Calculated properties

Rb2AuH5 in I4mm, +3.6% biaxial strain in the (001) plane | PBEsol | total energy per atom referenced to zero strain 3.274 meV per atom | half-trace of the in-plane stress tensor (compression negative) 0.740 GPa
tetragonal B₂PAs in No. 115, +1.5% biaxial strain in the (100) plane, other dimensions held | PBEsol | total energy per atom referenced to zero strain 7.022 meV per atom | half-trace of the in-plane stress tensor (compression negative) 5.813 GPa
tetragonal ordered CuIn₀.₅Ga₀.₅Se₂ in No. 82, +2% uniaxial strain along [110], other dimensions held | r²SCAN+D3(BJ)-ATM | total energy per atom referenced to zero strain 3.084 meV per atom | σ (uniaxial, tension positive) 2.126 GPa
orthorhombic ordered Ga₀.₅Al₀.₅As₀.₅Sb₀.₅ in No. 25, -2.4% biaxial strain in the (001) plane, other dimensions held | SG4 | total energy per atom referenced to zero strain 13.88 meV per atom | half-trace of the in-plane stress tensor (compression negative) -3.722 GPa
orthorhombic YBi₃O₄Se₂ in No. 38, +0.5% biaxial strain in the (001) plane | PET-MAD-S 1.6 (machine-learned potential) | total energy per atom referenced to zero strain 0.597 meV per atom | half-trace of the in-plane stress tensor (compression negative) 1.032 GPa
rhombohedral KInCl₃ in No. 146, -1% biaxial strain in the (0001) plane | PBEsol | total energy per atom referenced to zero strain 0.460 meV per atom | half-trace of the in-plane stress tensor (compression negative) -0.239 GPa
tetragonal Cs₂MgH₄ in No. 139, -1.6% uniaxial strain along [100] | LDA | total energy per atom referenced to zero strain 0.634 meV per atom | σ (uniaxial, tension positive) -0.649 GPa
cubic Rh₇Ga in No. 225, +0.8% uniaxial strain along [001] | GFN1-xTB (tight binding) | total energy per atom referenced to zero strain 0.648 meV per atom | σ (uniaxial, tension positive) 1.433 GPa
rhombohedral ordered Ga₀.₅Al₀.₅BN₂ in No. 160, +1% biaxial strain in the (0001) plane | PBEsol | total energy per atom referenced to zero strain 2.570 meV per atom | half-trace of the in-plane stress tensor (compression negative) 5.331 GPa
hexagonal BaSi₂ in No. 191, -3% biaxial strain in the (11-20) plane, other dimensions held | r2SCAN (remark: doubtful) | total energy per atom referenced to zero strain 19.43 meV per atom
1T-HfSe₂ in No. 164, +1.6% uniaxial strain along [1-100] | vdW-DF3-opt1 | total energy per atom referenced to zero strain 2.173 meV per atom | σ (uniaxial, tension positive) 1.784 GPa
rhombohedral FrKF₂ in No. 166, -1.2% biaxial strain in the (0001) plane | PBEsol | total energy per atom referenced to zero strain 0.945 meV per atom | half-trace of the in-plane stress tensor (compression negative) -0.542 GPa
tetragonal Cs₂ThBr₅I in No. 107, +0.8% uniaxial strain along [100] | PBEsol | total energy per atom referenced to zero strain 0.101 meV per atom | σ (uniaxial, tension positive) 0.099 GPa
Tl2Pb2S3 in C2/m, -1% biaxial strain in the (001) plane | rVV10 | total energy per atom referenced to zero strain 1.212 meV per atom | half-trace of the in-plane stress tensor (compression negative) -0.689 GPa
tetragonal SrAl₂S₄ in No. 97, +0.8% biaxial strain in the (110) plane | PBEsol+D3(BJ) | total energy per atom referenced to zero strain 0.963 meV per atom | half-trace of the in-plane stress tensor (compression negative) 0.854 GPa
orthorhombic SiO₂ in No. 20, +4.5% uniaxial strain along [001] | PBEsol | total energy per atom referenced to zero strain 3.565 meV per atom | σ (uniaxial, tension positive) 2.548 GPa